Simulation summary

Q: What does r²SCAN give for an O atom (bonded to 1 In, 1 Ga and 1 Zn; 1.78 Å from the defect) at interstitial H (charge -1; as a hydroxyl; nearest metals Zn at 2.4 Å, Ga at 2.7 Å, In at 2.8 Å, In at 2.9 Å and Zn at 3.3 Å) in non-crystalline InGaZnO4 (remark: such values missed their lab check; a learned potential made the glass; metals trap two of the electrons, and in HSE06 such forms are almost never as stable as charge +1; includes a lasting rearrangement of the glass)?
A: The ¹⁷O C_Q is -3.63 MHz and the quadrupolar asymmetry is 0.60.

Task: estimate the r²SCAN result for an O atom (bonded to 2 In and 1 Ga at 1.89 to 2.19 Å) in amorphous In-Ga-Zn oxide (In:Ga:Zn = 2:1:1) (defect-free, quenched sample 4) (remark: such values missed their lab check; a learned potential made the glass; the sign means little, as η is near 1).
Answer: ¹⁷O C_Q 4.97 MHz and quadrupolar asymmetry 0.96

Q: What does r²SCAN give for an O atom (bonded to 2 In and 2 Zn; 3.79 Å from the defect) at interstitial H (charge +1; as a hydroxyl; nearest metals In at 2.5 Å, Zn at 2.5 Å, Zn at 2.5 Å, Ga at 2.9 Å and In at 3.2 Å) in amorphous indium gallium zinc oxide with an atomic ratio of In:Ga:Zn = 1:1:2 (remark: such values missed their lab check; a learned potential made the glass)?
A: The ¹⁷O C_Q is 2.38 MHz and the quadrupolar asymmetry is 0.45.

Task: estimate the LAK on r2SCAN geometries result for an O atom (bonded to 2 In and 1 Ga; 3.61 Å from the defect) at interstitial H (charge -1; as a hydroxyl; nearest metals Zn at 2.5 Å, Zn at 2.6 Å, In at 2.7 Å, Ga at 3.0 Å and Zn at 3.0 Å) in amorphous indium gallium zinc oxide with an atomic ratio of In:Ga:Zn = 1:3:6 (remark: such values missed their lab check; a learned potential made the glass; it may ionize in a larger cell; metals trap two of the electrons, and in HSE06 such forms are almost never as stable as charge +1; includes a lasting rearrangement of the glass).
Answer: ¹⁷O C_Q 5.19 MHz

Q: What does r2SCAN with semicore states give for an O atom (bonded to 2 Ga and 1 Zn at 1.87 to 1.93 Å) in amorphous Ga-Zn oxide (Ga:Zn = 2:1) (defect-free, quenched sample 1) (remark: such values missed their lab check; a learned potential made the glass)?
A: The ¹⁷O C_Q is 5.18 MHz.

Task: estimate the r2SCAN with semicore states result for an O atom (bonded to 2 Ga and 2 Zn at 1.93 to 2.19 Å) in amorphous indium gallium zinc oxide with an atomic ratio of In:Ga:Zn = 2:1:3 (melt-quench model no. 2, without defects) (remark: such values missed their lab check; a learned potential made the glass).
Answer: ¹⁷O C_Q 3.50 MHz

Task: estimate the LAK on r2SCAN geometries result for an O atom (bonded to 2 In and 2 Ga; 3.33 Å from the defect) at interstitial H (charge -1; as H on metal; nearest metals In at 1.8 Å, Zn at 1.9 Å, Ga at 2.7 Å, In at 2.9 Å and In at 3.3 Å) in amorphous In-Ga-Zn oxide (In:Ga:Zn = 3:1:1) (remark: such values missed their lab check; a learned potential made the glass; usually not the lowest form at this charge; the sign means little, as η is near 1).
Answer: ¹⁷O C_Q 1.50 MHz

Task: estimate the LAK on r2SCAN geometries result for an O atom (bonded to 3 Ga; 3.11 Å from the defect) at an O vacancy (charge 0; the missing O was bonded to 3 Ga; nearest metals Ga at 1.4 Å, Ga at 1.5 Å, Ga at 2.3 Å, Ga at 3.2 Å and Ga at 3.6 Å) in non-crystalline Ga2O3 (remark: such values missed their lab check; a learned potential made the glass).
Answer: ¹⁷O C_Q 5.23 MHz